Simulation summary

Formula & System & Functional & Remark & Result \\
\hline
hydroxylated α-cristobalite SiO2(101) (4.9 OH/nm², single silanols) & etch step (*NH)2(*O)SiF + HF(g) → (*NH)2SiF2 + *OH (HF breaking the Si-O back bond; NH in place of two of the site's O neighbours), 1.63 nm² surface cell & r2SCAN+rVV10 & - & slab HOMO energy vs. vacuum before the reaction step -7.32 eV; energy of the lowest unoccupied state of the initial slab, referenced to vacuum -1.47 eV; dipole change Δμ per cell along the outward surface normal (TS minus starting surface) -0.14 e Å \\
silicon (100) surface, initially bare with p(2×2) buckled dimers, with 13.5 × 10¹⁴ Br atoms/cm² adsorbed & 1.18 nm² surface cell & r2SCAN+rVV10 & a rebuilt layer, which a real surface needn't reach; this method missed its lab check on level shifts & E_VBM − E_vac of the slab -6.15 eV; conduction band minimum of the slab relative to vacuum -4.62 eV \\